solid Ru(C20H28) (C20H28 has SMILES CC(C)(C)C([c-]1cccc1)C([c-]1cccc1)C(C)(C)C) (molecular crystal, space group P21212, 2 formula units per primitive cell, an ordered model of a disordered crystal) was studied in rev-vdW-DF2 (remark: this method missed its lab check on differences between like compounds; probably too high, as the crystal has no thermal expansion or disorder), where its entropy of sublimation at 298 K and 1 bar equals 210 J/(mol K).
the sublimation 1/2 In2(C8H18As)2(Et)4(s) → InAsC12H28(g) (C8H18As has SMILES CC(C)(C)[As-]C(C)(C)C) (molecular crystal in the P2/c structure, primitive cell of 2 formula units) was studied in rev-vdW-DF2 (remark: this method missed its lab check on differences between like compounds; probably too high, as the crystal has no thermal expansion or disorder), where its entropy of sublimation at 298 K and 1 bar equals 260 J/(mol K).
the sublimation Ga2(C5H10N)2(Me)4(s) → Ga2(C5H10N)2(Me)4(g) (C5H10N has SMILES [NH-]C1CCCC1) (molecular crystal, space group P21, hypothetical packing copied from the Al analogue) was studied in rev-vdW-DF2 (remark: this method missed its lab check on differences between like compounds; probably too high, as the crystal has no thermal expansion or disorder), where its entropy of sublimation at 298 K and 1 bar equals 249 J/(mol K).
Within rev-vdW-DF2, solid Mn(C3HF4)(CO)5 (C3HF4 has SMILES FC(F)=[C-]C(F)F) (molecular crystal, space group P21/c, 4 formula units per primitive cell) (remark: this method missed its lab check on differences between like compounds; probably too high, as the crystal has no thermal expansion or disorder) is found to have an entropy of sublimation at 298 K and 1 bar of 237 J/(mol K).